First-principles data

According to r2SCAN with HSE06 band edges, interstitial Cr in C (space group Fd-3m) has a charge-state transition level (+2/+1) referenced to the VBM of 0.61 eV, a charge-state transition level (+2/+1) under the CBM of 4.70 eV, a charge-state transition level (+1/0) referenced to the VBM of 1.33 eV, a charge-state transition level (+1/0) under the CBM of 3.97 eV, a charge-state transition level (0/-1) referenced to the VBM of 3.80 eV and a charge-state transition level (0/-1) under the CBM of 1.50 eV.
According to r2SCAN with HSE06 band edges, Ge on Al's site in LiAlGe (space group F-43m) has a charge-state transition level (+1/0) referenced to the VBM of 0.40 eV and a charge-state transition level (+1/0) under the CBM of 0.01 eV.
According to r2SCAN with HSE06 band edges, Li_Ca in CaGeSiO5 (space group C2/c) (remark: further charges may be stable) has a charge-state transition level (0/-1) referenced to the VBM of 1.55 eV and a charge-state transition level (0/-1) under the CBM of 4.17 eV.
According to DFT-HSE06, Pr_Ca in Ca2TiSnSi2O10 (space group P-1) (remark: further charges may be stable; 4f levels left out) has a charge-state transition level (+1/0) referenced to the VBM of 4.02 eV and a charge-state transition level (+1/0) under the CBM of 1.03 eV.
According to DFT-HSE06, La_Sr in orthorhombic Sr2ScGaO5 has a charge-state transition level (+1/-1) referenced to the VBM of 3.84 eV and a charge-state transition level (+1/-1) under the CBM of 0.67 eV.
According to DD-RSH-CAM, F vacancy in CsSbF4 (space group Pbam) (site 4g at 0.11 0.72 0) has a charge-state transition level (+1/-1) referenced to the VBM of 5.47 eV and a charge-state transition level (+1/-1) under the CBM of 2.65 eV.
According to DD-RSH-CAM, F_Se in 2H-MoSe2 (remark: The perfect crystal gains by a distortion that a defect or a carrier set off in another calculation, so it is probably unstable at 0 K, and these numbers are for the undistorted form) has a charge-state transition level (+1/0) referenced to the VBM of 0.46 eV and a charge-state transition level (+1/0) under the CBM of 0.99 eV.
According to r2SCAN with HSE06 band edges, H_i in La2Cu2O2TeS (space group P4mm) has a charge-state transition level (+1/-1) referenced to the VBM of 0.72 eV and a charge-state transition level (+1/-1) under the CBM of 1.58 eV.
According to DFT-HSE06, the V_B–C_N center in cubic BN (remark: C_N–v_B(-3) may not be converged; C_N–v_B can rearrange into a lower defect) has a charge-state transition level (-2/-3) referenced to the VBM of 4.32 eV and a charge-state transition level (-2/-3) under the CBM of 1.47 eV.
According to DFT-HSE06, interstitial H in NbO2 (space group P21/c) (remark: further charges may be stable) has a charge-state transition level (+1/-1) referenced to the VBM of 1.15 eV and a charge-state transition level (+1/-1) under the CBM of 0.03 eV.
At the DFT-HSE06 level, Mg_La in LaHPo (space group P-6m2) shows a charge-state transition level (+1/-1) referenced to the VBM of 1.16 eV and a charge-state transition level (+1/-1) under the CBM of 1.07 eV.
According to r2SCAN+rVV10 with HSE06 band edges, Si on Al's site in GaAlSb2 (space group P-4m2) has a charge-state transition level (+1/0) referenced to the VBM of 1.09 eV and a charge-state transition level (+1/0) under the CBM of 0.01 eV.
According to DD-RSH-CAM, N_O in Zn4P6ON12 (space group I-43m) (remark: further charges may be stable) has a charge-state transition level (0/-1) referenced to the VBM of 1.55 eV and a charge-state transition level (0/-1) under the CBM of 4.14 eV.
According to r2SCAN+rVV10 with HSE06 band edges, Cr_Ga in GaTeCl (space group Pnnm) has a charge-state transition level (+1/0) referenced to the VBM of 0.24 eV, a charge-state transition level (+1/0) under the CBM of 2.79 eV, a charge-state transition level (0/-1) referenced to the VBM of 1.60 eV, a charge-state transition level (0/-1) under the CBM of 1.43 eV, a charge-state transition level (-1/-3) referenced to the VBM of 2.62 eV and a charge-state transition level (-1/-3) under the CBM of 0.40 eV.
According to DFT-HSE06, Fe on As's site in Cu6As4S9 (space group P1) (site 1a at 0.87 0.29 0.37) has a charge-state transition level (-1/-2) referenced to the VBM of 0.72 eV and a charge-state transition level (-1/-2) under the CBM of 0.39 eV.
According to r2SCAN with HSE06 band edges, V_O in sillimanite (Al2SiO5) (4c site (0.0, 0.25, 0.52)) (remark: further charges may be stable) has a charge-state transition level (+2/0) referenced to the VBM of 3.73 eV and a charge-state transition level (+2/0) under the CBM of 3.34 eV.